Computed values

formula, space group, functional, average distance from Sb to its 5 nearest neighbors [Å]
Sb2NbVO10, Pm, PBEsol, 1.948